Simulation summary

ordered InP0.5As0.5 (Pmn21) was studied in r2SCAN, where its cell parameter a equals 4.236 Å, its b lattice parameter equals 7.343 Å and its lattice constant c equals 6.958 Å.
Within PBE, CdHgSTe (R3m) is found to have a cell parameter a of 4.463 Å and a lattice constant c of 21.85 Å.
Within PBE, TeSe5 (P1) (remark: doubtful) is found to have a cell parameter a of 4.460 Å.
Bi replacing Se in ordered MgTe0.25Se0.75 (P-43m) (1 in 12) was studied in PBEsol, where its cell parameter a equals 6.102 Å, its mean dopant–neighbour distance over the 4 closest atoms equals 2.846 Å and its lattice volume change on a per-atom basis equals 1.990 %.
Within PBEsol, P replacing S in LiScS2 (R-3m) (1 in 26) is found to have a cell parameter a of 3.651 Å, a lattice constant c of 17.96 Å, a mean dopant–neighbour distance over the 6 closest atoms of 2.587 Å and a lattice volume change on a per-atom basis of 0.066 %.
Within rev-vdW-DF2, ordered MoS0.25Te1.75 (P3m1) is found to have a cell parameter a of 3.486 Å and a lattice constant c of 27.70 Å.
bcc Ba was studied in PBEsol (remark: doubtful), where its cell parameter a equals 4.881 Å and its mean NN distance equals 4.227 Å. Experiment gives it a = 5.02 Å (bcc).
fluorite-type PtIn2 was studied in PBEsol, where its cell parameter a equals 6.373 Å, its calculated density equals 10.90 g/cm³, its mean NN distance equals 2.760 Å and its minimum distance between any two atoms equals 2.760 Å. Experiment gives it a = 6.366 Å (cubic) and a density of 10.94 g/cm³ (damiaoite).
Li2MgSnGe2 (R3m) was studied in PBE, where its cell parameter a equals 4.504 Å, its lattice constant c equals 22.08 Å, its calculated density equals 3.879 g/cm³, its mean NN distance equals 2.683 Å and its minimum distance between any two atoms equals 2.607 Å.
Within PBEsol, PbSi11 (P3m1) is found to have a cell parameter a of 3.906 Å and a lattice constant c of 19.34 Å.
Within PBEsol, Pt4Ag (P-1) is found to have a cell parameter a of 2.756 Å, a b lattice parameter of 4.833 Å, a lattice constant c of 6.277 Å, a calculated density of 19.32 g/cm³, a mean NN distance of 2.747 Å and an avg. distance from Pt to its 12 NNs of 2.781 Å.
Bi replacing Se in ordered Cd0.5Hg0.5Se (P-4m2) (25% Bi) was studied in PBEsol, where its cell parameter a equals 4.329 Å, its lattice constant c equals 6.503 Å, its mean dopant–neighbour distance over the 4 closest atoms equals 2.824 Å and its lattice volume change on a per-atom basis equals 6.343 %.